With optB88-vdW//rev-vdW-DF2, we obtain for the reaction Mo(C6H6)(CO)3(g) + 3/4 CH3CH2OH(g) → Mo(s) + 5/4 C6H6(g) + 3/4 CH3CHO(g) + 3/2 CO2(g) (remark: this method missed its lab check, putting depositions too far uphill) a reaction energy (electronic) of -0.61 eV, a reaction free energy at 200 °C with each gas at 1 bar of -1.68 eV, a reaction free energy at 300 °C with each gas at 1 bar of -1.89 eV and a reaction free energy at 400 °C with each gas at 1 bar of -2.10 eV.
Calculations on the reaction RuCl4(g) + Si2H6(g) → Ru(s) + 2 SiCl2(g) + 3 H2(g) with RPBE//rev-vdW-DF2 (remark: this method missed its lab check, putting depositions too far uphill) yield a reaction energy (electronic) of -2.01 eV, a reaction free energy at 200 °C with each gas at 1 bar of -3.94 eV, a reaction free energy at 300 °C with each gas at 1 bar of -4.30 eV and a reaction free energy at 400 °C with each gas at 1 bar of -4.66 eV.